Calculated properties

| Crystal | Symmetry | Functional | Refractive index at 589 nm (across c) | Refractive index at 589 nm (along c) |
|---|---|---|---|---|
| Br2 Ca1 Eu1 H2 | P4mm | r2SCAN shifted to the HSE06 gap | 2.03 | 1.98 |